Simulation summary

Mn2Li6O5F2 (P1, No. 1) / r2SCAN+U / calculated energy band gap: 1.88 eV
FeNbB4 (Pbam, No. 55) / r2SCAN / calculated energy band gap: 0.00 eV
CaMg2Si2 (I4/mmm) / r2SCAN / calculated energy band gap: 0.00 eV
GaIn3Na4S8 (R-3m, No. 166) / HSE06 / calculated energy band gap: 2.37 eV
C6H12N2O2S (P-1, No. 2) / HSE06 / calculated energy band gap: 4.92 eV
Cs2N2Br (C2/m, No. 12) / r2SCAN+rVV10 / calculated energy band gap: 0.30 eV
AlCoFe6 (Cmmm, No. 65) / r2SCAN / calculated energy band gap: 0.00 eV
TmP5 (P21/m, No. 11) / HSE06 (remark: 4f levels left out) / calculated energy band gap: 0.69 eV
Rb3CuHg2Cl8 (P-3m1) / HSE06 / calculated energy band gap: 1.67 eV
CuCo3La2Ge4 (P-4m2, No. 115) / r2SCAN / calculated energy band gap: 0.00 eV
GeSiO4 (P3121) / HSE06 / calculated energy band gap: 6.51 eV
La2NiTiO6 (R-3) / HSE06 / calculated energy band gap: 4.55 eV
EuLiSb (Pnma, No. 62) / HSE06 / calculated energy band gap: 0.25 eV
ZrBr4 (C2/c, No. 15) / HSE06 / calculated energy band gap: 3.61 eV
InRb3O3 (C2/m, No. 12) / HSE06 / calculated energy band gap: 3.42 eV
InPt12Cr3 (P4/mmm, No. 123) / r2SCAN / calculated energy band gap: 0.00 eV
TlN2O6 (P1, No. 1) / HSE06 / calculated energy band gap: 3.65 eV
MoW3Te2Se6 (P-6m2, No. 187) / r2SCAN+rVV10 / calculated energy band gap: 0.61 eV
Pd3PtSi4 (Pm) / r2SCAN / calculated energy band gap: 0.00 eV
Ag2LiCl6 (P21/c, No. 14) / HSE06 / calculated energy band gap: 0.00 eV
Sr4OCl6 (P63mc, No. 186) / HSE06 / calculated energy band gap: 6.18 eV
CuBeCr4S8 (F-43m) / HSE06 / calculated energy band gap: 0.00 eV
ordered Hf0.5Zr0.5C (P4/mmm, No. 123) / HSE06 / calculated energy band gap: 0.00 eV
corundum-type Ta2Mg4O9 (P-3c1, No. 165) / GW (G0W0 from r2SCAN) / calculated energy band gap: 6.94 eV